Simulation summary

r²SCAN+rVV10//rev-vdW-DF2 run on the reaction HCOOH* → CHOH* + O* on Ir(111) (remark: the same calculation in rev-vdW-DF2 missed its lab check) finished: ETS − EIS, with the adsorbed reactant as initial state = 0.94 eV, transition-state energy relative to the gas-phase reactant = -0.02 eV
rev-vdW-DF2 run on the reaction Al(CH3)2Cl* → Al(CH3)Cl* + CH3* on Al/Ni-terminated NiAl(110) precovered with 12.8 Al per nm², 0.94 nm² cell (remark: this method missed its lab check on clean surfaces' barriers) finished: ETS − EIS, with the adsorbed reactant as initial state = 0.14 eV, transition-state energy relative to the gas-phase reactant = -1.06 eV, transition-state energy relative to that on the clean surface, both referenced to the gas phase = -0.17 eV
optB88-vdW//rev-vdW-DF2 run on dissociation of adsorbed CH₂ into adsorbed CH and H on the Al/Co-terminated CoAl(110) surface (remark: the same calculation in rev-vdW-DF2 missed its lab check) finished: ETS − EIS, with the adsorbed reactant as initial state = 0.06 eV
rev-vdW-DF2 run on reaction MoH(Cp)* → Mo(Cp)* + H* on Si-terminated tetragonal MoSi2(112) (remark: this method missed its lab check) finished: ETS − EIS, with the adsorbed reactant as initial state = 0.07 eV
RPBE//rev-vdW-DF2 run on dissociation of SiHOC(CH₃)(CHC(CH₃)(O))* into acac* and SiH* on Si-terminated IrSi(011) (b < a < c setting), acac: acetylacetonate (remark: a much lower path may exist) finished: ETS − EIS, with the adsorbed reactant as initial state = 1.10 eV
r²SCAN+rVV10//rev-vdW-DF2 run on decomposition of surface-bound CH₃CH₂CHC to surface-bound CH₂CH₂CHC and hydrogen adatom on Ru(0001) (remark: the same calculation in rev-vdW-DF2 missed its lab check) finished: ETS − EIS, with the adsorbed reactant as initial state = 0.64 eV
r²SCAN+rVV10//rev-vdW-DF2 run on the reaction CH2* → CH* + H* on Mo(110) (remark: the same calculation in rev-vdW-DF2 missed its lab check) finished: ETS − EIS, with the adsorbed reactant as initial state = 0.16 eV
rev-vdW-DF2 run on the reaction RhF* → Rh* + F* on Al/Rh-terminated RhAl(110) (remark: this method missed its lab check) finished: ETS − EIS, with the adsorbed reactant as initial state = 0.41 eV
RPBE//rev-vdW-DF2 run on dissociation of adsorbed O₂ into 2 adsorbed O atoms on Rh(211) at an O precoverage of 16.9 nm⁻², simulation cell of 1.07 nm² in the surface plane (remark: the surface itself rearranges; the layer rearranges into a higher form than its reference, and a lower one may exist; the layer has a lower arrangement that the search missed; may include a further rebuilding of the surface; the layer is metastable) finished: ETS − EIS, with the adsorbed reactant as initial state = 0.30 eV
r²SCAN+rVV10//rev-vdW-DF2 run on the reaction C2H6* → C2H5* + H* on Co/Si-terminated CoSi(100) (remark: the same calculation in rev-vdW-DF2 missed its lab check; the slab's lower magnetic state isn't used) finished: ETS − EIS, with the adsorbed reactant as initial state = 0.70 eV, transition-state energy relative to the gas-phase reactant = 0.25 eV
rev-vdW-DF2 run on decomposition of surface-bound AlH(CH₃)₂I to surface-bound AlH(CH₃)I and CH₃ on aluminum-terminated Al₃Ti(110) (remark: this method missed its lab check; a bond is so stretched that an adsorbate may be little more than its pieces; only an estimate, as no saddle converged) finished: ETS − EIS, with the adsorbed reactant as initial state = 0.19 eV
optB88-vdW//rev-vdW-DF2 run on the reaction CH3N(CH3)CH2CHN(CH2)CH3* → CH3N(CH3)CH2CHN(CH2)CH2* + H* on Si-terminated NiSi2(111) (remark: the same calculation in rev-vdW-DF2 missed its lab check; the barrier may be too low, as DFT didn't follow the whole path) finished: ETS − EIS, with the adsorbed reactant as initial state = 0.87 eV
RPBE//rev-vdW-DF2 run on surface reaction TiBr* → Ti* + Br* on the N/Ti-terminated TiN(100) surface (remark: the top lies below the separated reactants or products) finished: ETS − EIS, with the adsorbed reactant as initial state = 0.98 eV
RPBE//rev-vdW-DF2 run on the reaction Ta(NH2)I2* → Ta(NH2)I* + I* on N-terminated ε-TaN(10-11) finished: ETS − EIS, with the adsorbed reactant as initial state = 0.13 eV
RPBE//rev-vdW-DF2 run on reaction NbH3(Cp)* → NbH3* + (Cp)* on Si-terminated NbSi2(10-12) (remark: the surface itself rearranges; only an estimate, as no saddle converged) finished: ETS − EIS, with the adsorbed reactant as initial state = 2.74 eV
rev-vdW-DF2 run on SiCl₂OCH(CH₂N(CH₃)₂)(CH₃)* → SiClOCH(CH₂N(CH₃)₂)(CH₃)* + Cl* on the Ni/Si-terminated NiSi(111) surface (remark: this method missed its lab check) finished: ETS − EIS, with the adsorbed reactant as initial state = 0.19 eV
RPBE//rev-vdW-DF2 run on formation of SiH₂N(C(CH₃)(NCH(CH₃)₂))(CH(CH₃)₂) and atomic hydrogen from SiH₃N(C(CH₃)(NCH(CH₃)₂))(CH(CH₃)₂) on Ni-terminated δ-Ni₂Si(100) (all species adsorbed, axes b < a < c) (remark: it probably has a faster way to split; the top lies below the separated reactants or products) finished: ETS − EIS, with the adsorbed reactant as initial state = -0.10 eV, transition-state energy relative to the gas-phase reactant = -0.79 eV
optB88-vdW//rev-vdW-DF2 run on reaction Pt(MeCp)(CH3)3* → Pt(MeCp)(CH3)2* + CH3* on Si-terminated PtSi(011) (axes b < a < c) (remark: the same calculation in rev-vdW-DF2 missed its lab check) finished: ETS − EIS, with the adsorbed reactant as initial state = 0.55 eV, transition-state energy relative to the gas-phase reactant = -0.57 eV
rev-vdW-DF2 run on the reaction SiCl2N(C(CH3)(NCH3))(CH3)* → Me-amd* + SiCl2* on Si-terminated MnP-type RhSi(011) (axes b < a < c), Me-amd: N,N'-dimethylacetamidinate (remark: this method missed its lab check) finished: ETS − EIS, with the adsorbed reactant as initial state = 0.54 eV
optB88-vdW//rev-vdW-DF2 run on HF* → F* + H* on Al-terminated Al₃Ta(110) (remark: the same calculation in rev-vdW-DF2 missed its lab check) finished: ETS − EIS, with the adsorbed reactant as initial state = 0.13 eV, transition-state energy relative to the gas-phase reactant = -0.19 eV
RPBE//rev-vdW-DF2 run on dissociation of adsorbed RuI₂ into adsorbed RuI and adsorbed I on the Ru/Si-terminated (110) surface of CsCl-type RuSi finished: ETS − EIS, with the adsorbed reactant as initial state = 0.62 eV
RPBE//rev-vdW-DF2 run on the reaction SiClF3* → SiF3* + Cl* on Si-terminated C54-TiSi2(111) (remark: the reactant is unbound in this method, so this means little) finished: ETS − EIS, with the adsorbed reactant as initial state = 0.95 eV
r²SCAN+rVV10//rev-vdW-DF2 run on decomposition of surface-bound CH₂CO to surface-bound CH₂ and CO on silicon-terminated CoSi₂(111) (remark: the same calculation in rev-vdW-DF2 missed its lab check) finished: ETS − EIS, with the adsorbed reactant as initial state = 1.14 eV, transition-state energy relative to the gas-phase reactant = -0.88 eV
rev-vdW-DF2 run on the reaction Hacac* → acac* + H* on Al-terminated θ-CuAl2(001), Hacac: acetylacetone (enol), acac: acetylacetonate (remark: this method missed its lab check) finished: ETS − EIS, with the adsorbed reactant as initial state = 0.26 eV, transition-state energy relative to the gas-phase reactant = -1.74 eV
r²SCAN+rVV10//rev-vdW-DF2 run on reaction Ti(CH3)2Cp2* → Ti(cyclo[CCHCHCHCH])(CH3)2(Cp)* + H* on Si-terminated TiSi(210) (axes b < c < a) (remark: the same calculation in rev-vdW-DF2 missed its lab check) finished: ETS − EIS, with the adsorbed reactant as initial state = 1.27 eV, transition-state energy relative to the gas-phase reactant = 0.14 eV
RPBE//rev-vdW-DF2 run on dissociation of adsorbed CH₃CH₂CH into adsorbed CH₃CH₂C and H on the Al/Sc-terminated Al₃Sc(111) surface finished: ETS − EIS, with the adsorbed reactant as initial state = 1.29 eV
r²SCAN+rVV10//rev-vdW-DF2 run on decomposition of surface-bound CHNH₂ to surface-bound CNH₂ and hydrogen adatom on Co(0001) (remark: the same calculation in rev-vdW-DF2 missed its lab check; the program warned about an electronic state) finished: ETS − EIS, with the adsorbed reactant as initial state = 0.25 eV
rev-vdW-DF2 run on cleavage of fluorine from surface-bound WF₃, with WF₂ and F both staying adsorbed, on tetragonal WSi₂(112) terminated by silicon (remark: this method missed its lab check; further bonds break past the saddle) finished: ETS − EIS, with the adsorbed reactant as initial state = 0.03 eV
r²SCAN+rVV10//rev-vdW-DF2 run on decomposition of surface-bound CH₂NHC to surface-bound CHNHC and hydrogen adatom on Ni(111) (remark: the same calculation in rev-vdW-DF2 missed its lab check) finished: ETS − EIS, with the adsorbed reactant as initial state = 0.75 eV